Within r2SCAN+rVV10, the (11-22) facet of Al3 As3 Mg1 Te1 [No. 156] is found to have a surface energy of 0.77 J m-2.